Computed values

MoPd$_{2}$ [I4/mmm], neutral Mo vacancy, 27-site supercell, μ_Pd at the Pd-rich limit / HSE (remark: doubtful: it includes the strain energy of another functional's geometry) / defect formation energy: 1.42 eV
TaNb3O10 [P1], neutral Nb vacancy (site 1 of 3), 28-atom cell, from the pure elements / GGA-PBEsol (remark: doubtful: it relaxed to a cell whose proportions differ from the given one's by over 8%) / defect formation energy: 12.33 eV
IrSiZr, (100) thin film, ≈13 Å thick, Si → Pb substitution at the outermost Si sites / r²SCAN / work function φ: 4.14 eV
GeTaY [P4/nmm], In atom occupying a Ge lattice site, 1 out of 8 / HISS / average DOS within approximately ±0.4 eV of the Fermi level: 0.564 states/eV per atom